Calculated properties

When an O vacancy near the SiO₂/GaN interface, polar faces of GaN (a-SiO₂/GaN(0001̄) N-face, interface 2, 1.4 Å into the a-SiO₂, site bonded to 2 Si) is calculated with TASK (remark: one site in one model; one charge is only metastable; includes a wider rearrangement of the stack; not converged with the cell's size; the same calculation in HSE06 missed its lab check), the +2/+1 trap level above the GaN valence band edge is 3.51 eV.
We ran HISS on nitrogen vacancy (V_N) in the vicinity of the Al₂O₃/GaN(0001) interface (GaN (0001̄) N-face against Al₂O₃, interface 2, 6.2 Å into GaN, site bonded to 4 Ga) (remark: one site in one model; a metastable level in HSE06; the same calculation in HSE06 missed its lab check) and found that its +3/+2 trap level above the GaN valence band edge is 0.81 eV and its +2/+1 trap level above the GaN valence band edge is 0.76 eV.